Calculated properties

r2SCAN+rVV10 run on Cd(BrO3)2·2H2O (space group P2_12_12_1) finished: average volume per atom = 11 Å^3/atom
r2SCAN run on CaMg2WN4 (space group Pmn2_1) finished: incompressibility K = 113 GPa
r2SCAN run on SrHg2 (space group Imma) finished: CIE L* = 78, colour parameter a* = 7, CIE b* = 6, C* = 9
r2SCAN with spin–orbit coupling run on C3H3CsN2O3S (space group P2_1/c) finished: valence-band spin-splitting energy = 0.00 meV, α (VB spin splitting) = 0.00 eV Å, spin splitting ΔCB = 0.00 meV, conduction-band spin-splitting coefficient α = 0.00 eV Å
r2SCAN run on NaBC4O8 (space group Cmcm) finished: elastic stiffness C11 = 35.5 GPa, elastic stiffness C12 = 6.5 GPa, elastic stiffness C13 = -0.5 GPa, elastic stiffness C22 = 115 GPa, elastic stiffness C23 = 15.2 GPa, elastic stiffness C33 = 47.2 GPa
r2SCAN+rVV10 run on cesium germanium iodide (CsGeI3) (space group C2/m) finished: average Bader charge of Cs = 0.85 e, average Bader charge of Ge = 0.75 e, average Bader charge of I = -0.53 e
r2SCAN run on Cu3Sn (space group I4/mmm) finished: formation energy from the elements = 0.1 eV/atom; vs observed: Cu3Sn (ε): formation enthalpy = -30 kJ/mol
r2SCAN run on Y5Tl4In (space group P4/mmm) finished: ħω_p = 3.79 eV, RMS Fermi velocity = 4.87 ×10⁵ m/s, ρ·λ = 21.4 ×10⁻¹⁶ Ω m², minimum plasma energy ħω_p = 3.07 eV, plasma frequency along the direction where it is highest = 4.10 eV, ρλ along the most favorable axis = 18.5 ×10⁻¹⁶ Ω m²
r2SCAN run on Ho2Cu2O5 (space group Pna21) finished: elastic stiffness C11 = 230 GPa, elastic stiffness C12 = 79.7 GPa, elastic stiffness C13 = 115 GPa, elastic stiffness C22 = 206 GPa, elastic stiffness C23 = 89.8 GPa, elastic stiffness C33 = 227 GPa
r2SCAN run on YAg2SnS4 (space group I-4m2) finished: Re(ε) at 633 nm = 7.7, imaginary dielectric function ε2(633 nm) = 2.1
r2SCAN run on FrHF3 (space group P2_1/c) finished: average volume per atom = 20 Å^3/atom
r2SCAN run on Ca2RuF8 (space group C2/m) finished: Vzz(Ca) = 1.84 ×10²¹ V/m², asymmetry parameter η of the Ca EFG tensor = 0.36, abs(CQ) for Ca = 1.82 MHz, highest-frequency Ca NQR line = 0.384 MHz, Vzz(Ru) = 15.6 ×10²¹ V/m², asymmetry parameter η of the Ru EFG tensor = 0.06